First-principles data

Compound, Symmetry, Theory, Absolute reflectance anisotropy between polarizations at 800 nm [points]
NiAlSi, F-43m, r²SCAN, 0